Calculated properties

clean Mo(110) compared with amorphous SiO2 with an OH density of 4.1 nm⁻², initial uptake of bis(tert-butylimido)bis(dimethylamido)molybdenum after the inhibitor acetylacetone (enol) (100 Pa; a layer with a one-molecule gap in each cell wherever it stays), partial pressure of the precursor: 10 Pa; transition-state theory on rev-vdW-DF2//r2SCAN+rVV10 (no better than guessing on published processes) (remark: this method missed its lab check on sticking probabilities; first steps on ideal surfaces, not a film's selectivity; one patch of a glass that a learned potential made; the slab has a lower form; this approach missed its lab check on selectivity; uptake on Mo(110) may be too low; uptake on SiO2 may be too high); orders of magnitude by which uptake on Mo(110) is faster than on SiO2 at 150 °C -23.4; orders of magnitude by which uptake on Mo(110) is faster than on SiO2 at 250 °C -21.4